DFT results

orthorhombic YIrIn2 in Cmcm, orthorhombic by r2SCAN meta-GGA → bulk modulus B0 104 GPa